Simulation summary

## Si3P4 (P-43m), on the lattice of Si3As4
r2SCAN meta-GGA results
mean distance to the nearest neighbour: 2.353 Å
mean distance from the P site to its 3 nearest neighbours: 2.353 Å

## Nb8Pb (I4/mmm)
r2SCAN meta-GGA results
density of states within about 0.2 eV of the Fermi level: 1.081 states/eV per atom
shear modulus (Hill average): 31.43 GPa
Young's modulus (Hill average): 88.50 GPa
elastic constant C11: 181.4 GPa
elastic constant C12: 154.4 GPa
elastic constant C13: 134.9 GPa

## Ta₃Pd₂ (I4/mmm, No. 139), -1.5% biaxial strain in the (100) plane
GGA-PBEsol results
density of states within about 0.2 eV of the Fermi level: 0.689 states/eV per atom
energy relative to the unstrained cell: 4.338 meV/atom
mean in-plane stress, positive in tension: -2.772 GPa

## MnNi5 (P-62m), -2.25% biaxial strain in the (0001) plane, other dimensions held
GGA-PBEsol results
density of states within about 0.2 eV of the Fermi level: 1.399 states/eV per atom
spin polarisation near the Fermi level: -11.67 %
largest spin moment on one atom: 2.670 μB
energy relative to the unstrained cell: 16.68 meV/atom
mean in-plane stress, positive in tension: -11.89 GPa

## ordered MgS₀.₂Se₀.₂Te₀.₆ (R3m, No. 160), -1.2% uniaxial strain along [1-100]
r2SCAN meta-GGA results
volume: 30 Å³/atom

## ordered LaInSe₀.₅S₂.₅ (Cm, No. 8), on the lattice of Y2In2SeS5
HSE06+D3 results
mean distance to the nearest neighbour: 2.559 Å
mean distance from the La site to its 6 nearest neighbours: 2.848 Å

## TaVNi₆ (Pmm2, No. 25), +2.4% biaxial strain in the (010) plane
GGA-PBEsol results
volume: 12 Å³/atom

## BaCu₂Se₄ (I4₁/a, No. 88)
r2SCAN meta-GGA results
volume: 27 Å³/atom